{"compound": "Ia-3 In2O3(100) on Pnma SrY2O4(001)", "method": "r2SCAN+rVV10 with HSE06 band edges", "valence band offset ΔEv (positive if lower in SrY2O4) [eV]": -0.270, "conduction band offset ΔEc (positive if lower in SrY2O4) [eV]": -2.97}
{"compound": "PbFCl-type LaSF(001) on rhombohedral KLaS2(10-14)", "method": "r2SCAN+rVV10 with HSE06 band edges", "valence band offset ΔEv (positive if lower in KLaS2) [eV]": -0.819, "conduction band offset ΔEc (positive if lower in KLaS2) [eV]": -1.91}